Q: What does DFT (r2SCAN) give for an As-for-Si substitution (next to 6 Pt and 3 Ti) in Ti₃Pt₄Si₄ in C2/m (1/12 substitution)?
A: The unit cell dimension a is 7.833 Å, the unit cell dimension b is 12.66 Å, the length of lattice vector c is 3.913 Å, the mean distance between the dopant and its 9 nearest neighbours is 2.637 Å and the relative change in volume per atom is 0.923 %.

Task: estimate the hybrid DFT (HSE06) result for the (100) surface of ZrCoBC in P4/nmm (6.7 Å film) (remark: doubtful: it includes the strain energy of another functional's geometry).
Answer: γ_surf 3.05 J m-2

Q: What does DFT (PBEsol) give for the (010) surface of Sr3In4Al2 in C2/m (4.9 Å film)?
A: The workfunction is 2.90 eV.

Q: What does PET-OMAD-S (machine-learned potential) give for LaAg₂SnGe in I4mm?
A: The bulk modulus B is 76 GPa.

Q: What does r²SCAN+rVV10 give for the neutral Hf vacancy (next to 6 N) in Hf₃Ti₂C₂N₃ in R-3m (40-atom host supercell)?
A: The electronic DOS in a window of about ±0.4 eV centered on the Fermi energy is 0.236 states/eV per atom.

Q: What does B3PW91 give for Sr2PbS3 in C2/c?
A: The calculated VBM–CBM gap is 3.66 eV.

Q: What does DFT (r2SCAN) give for Sc₄HfCu₅ in P4/mmm?
A: The atomic volume is 16.9 Å³ per atom.

Q: What does DFT (r2SCAN) give for Cu₅Zn₂Al (100) in I4/mmm (9.3 Å thick film)?
A: The γ_surf is 1.57 J m-2.

Q: What does hybrid DFT (HSE06) give for In₂Ga₃As₃Sb₂ in Cm?
A: The calculated occupied-unoccupied gap is 0.191 eV.

Task: estimate the hybrid DFT (HSE06) result for a (100) film of CaMg₂Cu₄ (thickness: approx. 13 Å, indexing: ordered cell, substitution: Co for outermost Cu).
Answer: magnetic moment per atom 0.26 μB per atom

Q: What does rev-vdW-DF2 give for InGaS₂ in P6₃mc?
A: The heat of formation is -0.64 eV atom⁻¹.

Q: What does hybrid DFT (HSE06) give for Ag₅Cu in Cm (remark: doubtful: it includes the strain energy of another functional's geometry)?
A: The heat of formation is 0.05 eV atom⁻¹.

Task: estimate the DFT (PBEsol) result for CsVAsPS₇ in P1.
Answer: highest spin magnetic moment among all atomic sites 1.621 μB, mixing enthalpy with respect to C2 CsVP₂S₇ and C2 CsVAs₂S₇ -4.519 meV per atom, electronic DOS in a window of about ±0.4 eV centered on the Fermi energy 0.273 states/eV per atom and spin polarisation in the vicinity of the Fermi level 93.81 %

Task: estimate the SG4 result for the (110) surface of Pd8Al2Sb in C2/m (11.6 Å film).
Answer: calculated VBM–CBM gap 0.00 eV

Task: estimate the HISS result for MgCd₄S₃Se₂ in R3m.
Answer: calculated direct gap Eg,dir 2.136 eV

Task: estimate the vdW-DF-cx result for the (11-20) surface of InGaP2 in P3m1 (4.0 Å film).
Answer: electron affinity 3.62 eV

Task: estimate the DFT (LDA) result for CuCr2Se4 in Fd-3m.
Answer: heat of formation -0.36 eV atom⁻¹

Task: estimate the DFT (PBEsol) result for potassium cyanide (010) in Cc (6.5 Å thick film).
Answer: ionisation energy 5.85 eV

Q: What does SevenNet-l3i5 (machine-learned potential) give for Au substituting for Pt in L12 PtNi3 in Pm-3m (1 in 8)?
A: The energy of substitution is 0.78 eV.

Q: What does DFT (r2SCAN) give for ferroelectric orthorhombic zirconium(IV) oxide?
A: The calculated max. energy gap near EF is 4.398 eV and the calculated occupied-unoccupied gap is 4.398 eV.
As measured, ZrO2 (phase not stated) has a band gap of 5.8 eV.

Task: estimate the hybrid DFT (HSE06) result for the (101) surface of Rh5Zn in P4/mmm (10.5 Å film).
Answer: workfunction 4.62 eV

Q: What does SOGGA give for Cu₉ZnGa₂ in P4/mmm?
A: The electronic DOS in a window of about ±0.4 eV centered on the Fermi energy is 0.292 states/eV per atom.

Task: estimate the DFT (PBEsol) result for a (100) film of SrInAlTe₄ (thickness: approx. 12 Å, indexing: ordered cell, substitution: S for outermost Te).
Answer: mean distance to the closest neighbouring atom 2.642 Å, height difference Δz between the highest and lowest atoms 10.40 Å and distance from a substituted site to the nearest host atom in the film 2.263 Å

Q: What does DFT (PBEsol) give for Ag₂Al₂S₃Te in C2?
A: The Debye temperature from elastic constants is 242.2 K.

Q: What does HISS give for Sc₄CNO₂ in I4/mmm?
A: The calculated VBM–CBM gap is 0.00 eV.

Q: What does PET-OMat-S (machine-learned potential) give for Mg₂CdHgSe₄ (010) in Cm (10.7 Å thick film)?
A: The γ_surf is 0.32 J m-2.

Q: What does DFT (PBEsol) give for an As-for-Si substitution in Ca₂Pt₆Si₃ in P31m (1/9 substitution)?
A: The electronic DOS in a window of about ±0.4 eV centered on the Fermi energy is 0.407 states/eV per atom.

Task: estimate the DFT (PBEsol) result for the (001) surface of PdNi2B in Cmcm (13.3 Å film).
Answer: workfunction 4.31 eV

Task: estimate the r²SCAN+D4 result for a Se-for-As substitution (next to 4 In) in In₇GaP₄As₄ in Pmm2 (1/8 substitution) (remark: doubtful).
Answer: energy of substitution -0.03 eV

Q: What does mBEEF give for Zr2Hf4SeS in Amm2?
A: The electronic DOS in a window of about ±0.4 eV centered on the Fermi energy is 0.549 states/eV per atom.

Task: estimate the DFT (PBEsol) result for ScNi₄As₂ (001) in P4₂/mnm (5.6 Å thick film).
Answer: electronic DOS in a window of about ±0.2 eV centered on the Fermi energy 0.965 states/eV per atom

Q: What does hybrid DFT (HSE06) give for Ir₃Ni (100) in I4/mmm (5.6 Å thick film)?
A: The electronic DOS in a window of about ±0.2 eV centered on the Fermi energy is 0.828 states/eV per atom.